When the reaction O-H* + Ru(EtCp)2 → O-Ru(EtCp)* + EtCpH (Ru(EtCp)2 = bis(ethylcyclopentadienyl)ruthenium) at a full inhibitor layer of (dimethylamino)trimethylsilane (bound by SiMe3(NMe2) + H* → SiC3H9* + C2H7N; 2.7 per nm²), less one molecule per cell, on amorphous Al2O3 surface with an OH density of 7.2 nm⁻² (cell footprint 1.11 nm², gas pressure set to 10 Pa) is calculated with transition-state theory on optB88-vdW//r2SCAN+rVV10 (remark: not checked against measurements; an unconfirmed saddle; one patch of a glass that a learned potential made; the slab has a lower form; with estimated vibrations), the log10 of the net turnover frequency in s⁻¹ at 150 °C, neglecting competing reactions is -21.4, the log10 of the net turnover frequency in s⁻¹ at 250 °C, neglecting competing reactions is -17.8 and the log10 of the net turnover frequency in s⁻¹ at 350 °C, neglecting competing reactions is -15.3.

We ran r2SCAN+rVV10 on bis(ethylcyclopentadienyl)ruthenium adsorbed on a full inhibitor layer of acetylacetone (enol) (bound by Hacac + OH* → C5H7O2* + H2O; 3.0 per nm²) on hydroxylated monoclinic ZrO2(-111) with 4.5 bridging OH nm⁻² (slab cell with a surface area of 1.33 nm²) (remark: not checked against measurements) and found that its energy of molecular adsorption, with negative values meaning bound is -0.71 eV.

When CH2ICH on Ru(0001) is calculated with r2SCAN+rVV10//rev-vdW-DF2 (remark: the same calculation in rev-vdW-DF2 missed its lab check; some starts fell apart, so it may be short-lived), the energy of formation from CH4(g), HI(g) and H2(g) is 0.71 eV.

When polar Pca2₁ HfO2 containing Sm on 12.5% of cation sites together with compensating O-site vacancies on 3.12% of O sites (σ = 0, single SQS configuration, Hf28Sm4O62) is calculated with LDA, the mean static relative permittivity at constant strain is 22.7, the clamped static relative permittivity along a (long axis) is 20.1, the clamped static relative permittivity along b is 23.4 and the εc at fixed strain (static, polar axis) is 24.7.

When a freestanding 0.47-nm-thick (10-10)-oriented thin film of hexagonal Os (space group P63/mmc, No. 194) (4 atomic planes, top and bottom Os-terminated and truncated 0.79 Å above the next plane, [1-210] transport at 300 K) is calculated with RPBE on rescaled r2SCAN geometries (remark: not checked against measurements), the ballistic Landauer conductance per width is 8.71 G₀/nm, the specific ballistic conductance Gb/A is 1.41 ×10¹⁵ S/m², the ballistic G/A as a fraction of the bulk value is 1.21 and the CRTA conductivity divided by the bulk value at identical τ is 0.830.

We ran transition-state theory on optB88-vdW//r2SCAN+rVV10 on the reaction Hf(MeCp)2Me(OMe) → C14H19HfO* + H* (by C-H scission; Hf(MeCp)2Me(OMe) = methoxo(methyl)bis(methylcyclopentadienyl)hafnium) at a full inhibitor layer of trimethoxy(propyl)silane (bound by Si(nPr)(OMe)3 → SiC5H13O2* + CH2O* + ½ H2; 2.0 per nm²) on clean (110) surface of tungsten (cell footprint 1.48 nm², gas pressure set to 10 Pa) (remark: not checked against measurements; the reference layer relaxed to a lower form; with estimated vibrations) and found that its Arrhenius activation energy for reaction from the adsorbed state (250 °C) is 1.83 eV, its log10 of the forward rate constant from the adsorbed state (s⁻¹) at 250 °C is -7.0 and its base-10 logarithm of the reactive sticking coefficient, 250 °C is -13.5.

We ran transition-state theory on ωB97M-V//r2SCAN+rVV10 on methoxo(methyl)bis(methylcyclopentadienyl)hafnium adsorbed on a full inhibitor layer of butanal (bound by butanal → C4H8O*; 0.9 per nm²) on a-Si3N4 with an areal density of 4.3 per nm² for NH2 and 4.3 per nm² for NH (cell footprint 1.16 nm², gas pressure set to 10 Pa) (remark: not checked against measurements; one patch of a glass that a learned potential made; the slab has a lower form; with estimated vibrations) and found that its log10 of the equilibrium fractional coverage by the intact molecule at 250 °C, ignoring reactions is -3.7.

We ran r2SCAN+rVV10 on the ligand transfer O* + Hacac → O-H* + acac*, which hands acac to a top In atom (originally bonded to 5 O) on clean In2O3(111) slab with the bixbyite structure (A = 1.78 nm² per surface cell) (remark: not checked against measurements) and found that its ΔE_ads before reaction (negative if bound) is -1.51 eV, its ΔE_rxn (separated reactants → product) is -1.90 eV and its reaction energy (from the separated reactants to the product, in the surface's lowest form found) is -2.26 eV.

When CF2 adsorbed on the clean Cu2O(111) surface (molecular adsorption, coverage 0.81 nm⁻²) is calculated with rev-vdW-DF2//r2SCAN+rVV10 (remark: not checked against measurements; at best metastable, as a reacted form is lower in r2SCAN+rVV10), the E_slab+ads − E_slab − E_ads,free is -1.84 eV.

When the reaction SiBr2Cl* → SiBrCl* + Br* on Si-terminated C54-TiSi2(111) is calculated with harmonic transition-state theory on RPBE//rev-vdW-DF2, the log10(k1/s⁻¹), forward step, T = 200 °C is 12.0, the log10(k1/s⁻¹), forward step, T = 300 °C is 12.1, the log10(k1/s⁻¹), forward step, T = 400 °C is 12.1 and the log₁₀(k_−1/s⁻¹), reverse step, per site with θ = 1 for each reacting adsorbate, T = 300 °C is 11.1.

We ran RPBE on PBEsol geometries on Y solute substituting for Mo at the screw dislocation with Burgers vector 1/2⟨111⟩ in cubic Mo (space group Im-3m, No. 229) (b = 1/2⟨111⟩, ξ ∥ ⟨111⟩, defect repeated periodically every 8.1 Å along the line) (remark: the same calculation in r2SCAN missed its lab check in other metals) and found that its defect–dislocation interaction energy, with attraction counted as positive is 0.48 eV.

When the gas-phase dissociation RhOI⁺ → RhO + I⁺ is calculated with ωB97M-V//ωB97X-D3(BJ) (remark: not checked against measurements; includes a large, rough spin-orbit shift; a ground state's spin is unsure), the 0 K dissociation energy is 3.30 eV.